Calculated properties

[r2SCAN] Sc2Sn7 [I-4m2]: energy relative to competing phases = 50 meV atom⁻¹, electronic DOS g(EF) = 0.45 per eV per atom
[r2SCAN+U] LiFeO2 [Fd-3m]: energy relative to competing phases = 28 meV atom⁻¹
[r2SCAN+rVV10] NaLaSnSe4 [Ama2]: energy relative to competing phases = 27 meV atom⁻¹
[r2SCAN+rVV10] LaIrSi2P [I4mm]: energy relative to competing phases = 106 meV atom⁻¹, electronic DOS g(EF) = 0.28 per eV per atom
[r2SCAN] Co2NiBe5 [I4/mmm]: energy relative to competing phases = 17 meV atom⁻¹, electronic DOS g(EF) = 0.29 per eV per atom
[r2SCAN] LiMg2Ni2Sb2 [R3m]: energy relative to competing phases = 46 meV atom⁻¹, electronic DOS g(EF) = 0.24 per eV per atom
[r2SCAN+D4] GeIBr [Pmmn]: energy relative to competing phases = 47 meV atom⁻¹
[r2SCAN] CsZnSb(SO4)3 [P6_3]: energy relative to competing phases = 55 meV atom⁻¹
[r2SCAN] Mg2InB3 [P-6m2]: energy relative to competing phases = 29 meV atom⁻¹, electronic DOS g(EF) = 0.26 per eV per atom
[r2SCAN] Ni3CdBiS2 [R-3m]: energy relative to competing phases = 43 meV atom⁻¹, electronic DOS g(EF) = 0.35 per eV per atom
[r2SCAN] AgOsO2Cl2 [Amm2]: energy relative to competing phases = 37 meV atom⁻¹
[r2SCAN] SnWO4 [Cc]: energy relative to competing phases = 32 meV atom⁻¹
[r2SCAN] ordered Mg0.8Hg0.2O [R-3m]: energy relative to competing phases = 24 meV atom⁻¹
[r2SCAN] Sr2NiZrO6 [R-3]: energy relative to competing phases = 53 meV atom⁻¹
[rev-vdW-DF2] SnBrF3 [Cmc2_1]: energy relative to competing phases = 40 meV atom⁻¹
[r2SCAN] AuSb7Te [P3m1]: energy relative to competing phases = 43 meV atom⁻¹, electronic DOS g(EF) = 0.40 per eV per atom
[r2SCAN] Zn2GaSbN4 [Pc]: energy relative to competing phases = 25 meV atom⁻¹
[r2SCAN] Sc2CSb [P63/mmc]: energy relative to competing phases = 5 meV atom⁻¹, electronic DOS g(EF) = 0.27 per eV per atom
[r2SCAN+rVV10] LuRh3B2 [P6/mmm]: energy relative to competing phases = 1 meV atom⁻¹, electronic DOS g(EF) = 0.34 per eV per atom
[r2SCAN] MnAgAs [P4/nmm]: energy relative to competing phases = 77 meV atom⁻¹
[optB86b-vdW] ordered BiBr0.5Cl0.5 [Cm]: energy relative to competing phases = 32 meV atom⁻¹
[r2SCAN] AgHg(CO3)F [P1]: energy relative to competing phases = 48 meV atom⁻¹